First-principles data

Calculations on an O atom (neighbours Ga at 1.95 Å (which has 5 O), In at 2.17 Å (6 O), In at 2.19 Å (5 O), In at 2.20 Å (4 O); 3.11 Å from the defect) at an O vacancy holding one H (charge 0; as H on metal; the missing O was bonded to 1 In, 1 Ga and 1 Zn; nearest metals Zn at 2.1 Å, Ga at 2.2 Å, In at 2.3 Å, Zn at 2.8 Å and In at 3.0 Å) in a-InGaZnO₄ (low density, 5.24 g/cc) with LAK on r²SCAN geometries (remark: a learned potential made the glass; this form is never the stable one in HSE06) yield a s-orbital spin population in the atom's PAW sphere of 0.008 electrons and an α minus β p-electron population in the atom's PAW sphere of 0.052 electrons.